Within r2SCAN+rVV10, a regular Zr-O bond near the o-Hf0.5Zr0.5O2(100)/a-SiO2 interface (0.6 Å into the orthorhombic Hf0.5Zr0.5O2 from interface 1, total charge 0, reaction: Zr-O + H2 → Zr-H + H-O) (remark: one path at one site in one model; not checked against measurements) is found to have an energy of the initial state relative to the neutral site alone and H2 in the gas of -0.01 eV, an energy of the transition state relative to the neutral site alone and H2 in the gas of 1.62 eV and an energy of the final state relative to the neutral site alone and H2 in the gas of 0.84 eV. Within r2SCAN+rVV10, O vacancy close to the Si(001)/Si4O5N2 interface (1.3 Å into the Si from interface 2, total charge 0, reaction: Si-Si + H2 → Si-H + H-Si) (remark: one path at one site in one model; not checked against measurements) is found to have an energy of the initial state relative to the neutral site alone and H2 in the gas of 0.40 eV, an energy of the transition state relative to the neutral site alone and H2 in the gas of 1.39 eV and an energy of the final state relative to the neutral site alone and H2 in the gas of -0.03 eV. V_O near the m-HfO2(001)/a-SiO2 interface (0.5 Å into the monoclinic HfO2 from interface 2, total charge 0, reaction: the O vacancy + H2 → 2 H on its cations) was studied in r2SCAN (remark: one path at one site in one model; the start is hardly a minimum; not checked against measurements), where its energy of the initial state relative to the neutral site alone and H2 in the gas equals 1.41 eV. V_O near the a-SiO2/β-Ga2O3(-201) interface (5.1 Å into the amorphous SiO2 from interface 1, total charge 0, reaction: Si-Si + H2 → Si-H + H-Si) was studied in RPBE (remark: one path at one site in one model; the reactants have a lower arrangement; not checked against measurements), where its energy of the initial state relative to the neutral site alone and H2 in the gas equals 0.91 eV. a regular Sn-O bond near the interface of amorphous SiO2 on rutile SnO2(101) (0.8 Å into the rutile SnO2 from interface 1, total charge 0, reaction: Sn-O + H2 → Sn-H + H-O) was studied in RPBE (remark: one path at one site in one model; the bonds that change differ from those named; not checked against measurements), where its energy of the initial state relative to the neutral site alone and H2 in the gas equals 2.24 eV, its energy of the transition state relative to the neutral site alone and H2 in the gas equals 2.76 eV and its energy of the final state relative to the neutral site alone and H2 in the gas equals 1.18 eV. Within RPBE, a near-interface Al-O bond (regular, non-defective) in the Al2O3/GaAs(001) stack with the As-terminated substrate (2.7 Å into the amorphous Al2O3 from interface 1, the upper As-terminated (001) face of GaAs against Al2O3, total charge 0, reaction: Al-O + H2 → Al-H + H-O) (remark: one path at one site in one model; the bonds that change differ from those named; not checked against measurements) is found to have an energy of the initial state relative to the neutral site alone and H2 in the gas of 0.65 eV, an energy of the transition state relative to the neutral site alone and H2 in the gas of 1.81 eV and an energy of the final state relative to the neutral site alone and H2 in the gas of 1.17 eV. Within HISS, an O vacancy near the interface of orthorhombic Hf0.5Zr0.5O2(100) on amorphous Al2O3 (2.1 Å into the orthorhombic Hf0.5Zr0.5O2 from interface 1, total charge 0, reaction: among the atoms of the O vacancy + H2, a step that breaks Zr-H, Hf-H and Al-O and forms Zr-H, Hf-O and O-H) (remark: one path at one site in one model; not checked against measurements) is found to have an energy of the initial state relative to the neutral site alone and H2 in the gas of -0.96 eV. an O vacancy near the SiO2 interface on the polar faces of 4H-SiC (model 3) (0.7 Å into the amorphous SiO2 from interface 1, the Si face, (0001), of 4H-SiC against SiO2, total charge 0, reaction: among the atoms of Si-Si + H2, a step that breaks H-H and forms Si-H and Si-H) was studied in HISS (remark: one path at one site in one model; not checked against measurements), where its energy of the initial state relative to the neutral site alone and H2 in the gas equals 0.00 eV and its energy of the final state relative to the neutral site alone and H2 in the gas equals -2.35 eV. an O monovacancy near the interface of SnO(001) capped with amorphous Al2O3 (2.7 Å into the SnO from interface 1, total charge 0, reaction: the O vacancy + H2 → 2 H on its cations) was studied in HSE06+D3(BJ) (remark: one path at one site in one model; not checked against measurements), where its energy of the initial state relative to the neutral site alone and H2 in the gas equals -0.10 eV, its energy of the transition state relative to the neutral site alone and H2 in the gas equals 1.03 eV and its energy of the final state relative to the neutral site alone and H2 in the gas equals 0.09 eV. a regular In–O bond near the Al2O3/cation-terminated In0.5Ga0.5As(001) interface (0.5 Å into the amorphous Al2O3 from interface 1, the upper cation-terminated (001) face of In0.5Ga0.5As against Al2O3, total charge 0, reaction: among the atoms of In-O + H2, a step that breaks As-In, As-In, Ga-O, In-O and H-H and forms In-O, In-O, Ga-H and O-H) was studied in HISS (remark: one path at one site in one model; not checked against measurements), where its energy of the initial state relative to the neutral site alone and H2 in the gas equals 0.53 eV. an O vacancy near the interface of a-HfO2 on ML WSe2 (6.3 Å into the amorphous HfO2 from interface 1, total charge 0, reaction: among the atoms of the O vacancy + H2, a step that breaks Hf-O, Hf-O, Hf-O and Hf-H and forms Hf-H and Hf-O) was studied in RPBE (remark: one path at one site in one model; the start was held apart, and is no minimum; the H2 is bound to the site; the start differs between HSE06 and r2SCAN; not checked against measurements), where its energy of the initial state relative to the neutral site alone and H2 in the gas equals 0.71 eV.